Simulation summary

Task: estimate the DFT (PBEsol) result for Te substituting for P (site 2 of 3) in In6N2P3Sb (Pm) (1 in 6).
Answer: density of states within about 0.4 eV of the Fermi level 0.175 states/eV per atom